Calculated properties

Crystal	Space group	Case	Functional	Computed widest band gap in the vicinity of the Fermi level [eV]	Computed highest occupied to lowest unoccupied eigenvalue gap [eV]	experimental value
Cd3Zn4Te7	P1	neutral vacancy on the Te sublattice (site 2 of 7), supercell of 42 atoms	rev-vdW-DF2	1.185	1.185	-
alpha-quartz SiO2	-	substitutional Au impurity at the Si site, x_Au = 16.7%	DFT-LDA	2.481	0.057	undoped SiO2 (quartz, P3121): band gap 9.0 eV (approximate)
CsNa2CuO2	I4/mmm	-	DFT-LDA	1.780	1.780	-
Hf3TiSSe7	P3m1	neutral Ti-on-Hf antisite (site 2 of 3), supercell of 36 atoms	HSE06+D3(BJ)	0.661	0.661	-